orthorhombic intermetallic Y4PtAl3 in Pmm2, orthorhombic was studied in r2SCAN, where its computed electronic band gap equals 0.00 eV.